Simulation summary

Calculations on ordered AlP0.25As0.75 (P-4m2) (ε_biax = +2% in the (001) plane) with DFT-PBEsol yield a lowest optical-branch frequency at the BZ center (negative for an imaginary mode) of 83.24 cm^-1, an isotropic average of the lattice thermal conductivity tensor at 300 K of 42.88 W m-1 K-1, a lattice thermal conductivity perpendicular to the c axis at 300 K of 47.43 W m-1 K-1, a phonon thermal conductivity along the c-axis at 300 K of 33.80 W m-1 K-1 and a mean κ_lat of the monoisotopic crystal at T = 300 K of 42.88 W m-1 K-1. With DFT-r2SCAN, we obtain for MnPd7 (Fm-3m) (on the lattice of MnFe7) a lowest optical-branch frequency at the BZ center (negative for an imaginary mode) of 121.3 cm^-1. With MACE-MPA-0 (machine-learned potential), we obtain for Co3NiRu4 (Im-3m) a lowest optical-branch frequency at the BZ center (negative for an imaginary mode) of -150.7 cm^-1. Calculations on SiAsS (P-1) with PET-MAD-S 1.6+D3(BJ) (machine-learned potential) yield a lowest optical-branch frequency at the BZ center (negative for an imaginary mode) of 103.1 cm^-1. Calculations on ScAlSi2O7 (C2) with DFT-r2SCAN yield a lowest optical-branch frequency at the BZ center (negative for an imaginary mode) of 110.0 cm^-1, a mean electronic dielectric constant ε∞ of 3.185 and an orientationally averaged refractive index in the long-wavelength limit of 1.785. Calculations on Ba2AgCu (R3m) (ε_biax = -1% in the (11-20) plane) with MACE-MPA-0 (machine-learned potential) yield a lowest optical-branch frequency at the BZ center (negative for an imaginary mode) of 50.23 cm^-1. With HISS+SOC, we obtain for WAl3 (Pm-3m) a lowest optical-branch frequency at the BZ center (negative for an imaginary mode) of 193.4 cm^-1. With DFT-PBEsol, we obtain for MnGa (P213) (at 10 GPa) a lowest optical-branch frequency at the BZ center (negative for an imaginary mode) of 96.37 cm^-1.